Within DFT-HSE06, a Hg_{Al} center in Zr3AlC2 MAX phase (1 in 6) is found to have a substitutional energy of 0.36 eV. Within DFT-HSE06, Sb5Se5S2(100) in C2/m (13.1 Å film) (remark: doubtful: it includes the strain energy of another functional's geometry) is found to have a surface energy per unit area of 0.04 J/m2.